Simulation summary

With ωB97X-D3(BJ), we obtain for SiH2I2 + NH2 → SiHI2 + NH3 (abstraction, gas phase) a S(products) − S(reactants) at 298 K and 1 bar of 7.0 J/(mol K) and a zero-point energy correction to the reaction enthalpy of 15.8 kJ mol⁻¹.